Calculated properties

BaBiO2Cl (Cmcm), ε_biax = +1% in the (001) plane
functional: PET-OMat-S (machine-learned potential)
remark: without LO-TO splitting
highest optical phonon frequency at Γ: 543 cm-1

Ge3C (P3m1)
functional: MACE-MPA-0 (machine-learned potential)
remark: without LO-TO splitting
highest optical phonon frequency at Γ: 509 cm-1

Pt2ZnSn (F-43m), at 16 GPa
functional: PET-OMAD-S (machine-learned potential)
remark: without LO-TO splitting
highest optical phonon frequency at Γ: 197 cm-1

RuFe3C4 (R3)
functional: PET-OMat-S (machine-learned potential)
remark: without LO-TO splitting
highest optical phonon frequency at Γ: 762 cm-1

ordered AlAs0.5Sb0.5 (P3m1), ε_biax = -3% in the (0001) plane
functional: r²SCAN
remark: without LO-TO splitting
highest optical phonon frequency at Γ: 389 cm-1

NbNiGe2Si2 (C2)
functional: PET-OMat-S (machine-learned potential)
remark: without LO-TO splitting
highest optical phonon frequency at Γ: 341 cm-1

Al2PAs (R3m), +3% biaxial strain in the (0001) plane
functional: PBEsol
remark: without LO-TO splitting
highest optical phonon frequency at Γ: 408 cm-1

InTe (Fm-3m), -0.5% biaxial strain in the (001) plane
functional: r²SCAN
remark: without LO-TO splitting
highest optical phonon frequency at Γ: 88 cm-1